Simulation summary

hafnium oxide HfO<sub>2</sub> in P4<sub>2</sub>/nmc, Rh-on-Hf substitution (Rh<sub>Hf</sub>), 1 in 8
functional: r²SCAN
total spin magnetic moment of the cell: 1 Bohr magnetons
highest spin moment of any atom: 0.697 Bohr magnetons

CrN2 in P63/mmc, neutral N vacancy, 54-atom cell
functional: r²SCAN
total spin magnetic moment of the cell: 1 Bohr magnetons
highest spin moment of any atom: 0.401 Bohr magnetons